DFT results

Compound; Symmetry; Case; Functional; Remark; Formation energy [eV]
Mn3TeO8; P2; neutral O vacancy (site 1 of 4), 24-atom cell, from the pure elements; r²SCAN; -; 2.83
As2 Ba1 Fe1 Mn1; #119; neutral arsenic monovacancy, pure-element reservoirs, 25-atom supercell; PBEsol; doubtful; 3.19
Fe1 Mn5 Ni4; #83; neutral manganese on the nickel site, pure-element reservoirs, 30-atom supercell; N12; doubtful: it includes the strain energy of another functional's geometry; 0.58
α-Al; -; neutral nitrogen at an interstitial site, pure-element reservoirs, 27-atom supercell; MACE-MPA-0 (machine-learned potential); -; -1.11
Hf2 N1 Zr1; #52; neutral zirconium self-interstitial, pure-element reservoirs, 32-atom supercell; PET-OMat-S (machine-learned potential); -; 4.23
Pb7 S3 Se3 Te1; #1; neutral tellurium on the selenium site (site 3 of 3), pure-element reservoirs, 28-atom supercell; PBEsol; -; 0.52
F6 In1 Mn1 V1; #149; neutral oxygen at an interstitial site, pure-element reservoirs, 27-atom supercell; PBEsol; -; -2.51
Ga1 Mg1 Pd2 Sr1; #119; neutral palladium monovacancy, pure-element reservoirs, 25-atom supercell; PBEsol; -; 1.45
ZrRuAu2; P4/mmm; neutral Au-on-Ru antisite, 32-atom cell, from the pure elements; PBEsol; -; 1.21
Al2 Ga1 Zr1; #139; neutral aluminum monovacancy, pure-element reservoirs, 36-atom supercell; HSE06; doubtful: it includes the strain energy of another functional's geometry; 2.79
Sc4H11F; Cm; neutral Sc vacancy (next to 11 H), 32-atom cell, from the pure elements; PBEsol; -; 5.07
Zn2In3; P63/mmc; neutral In-on-Zn antisite, 30-atom cell, Zn-rich; HSE06; doubtful: it includes the strain energy of another functional's geometry; 0.16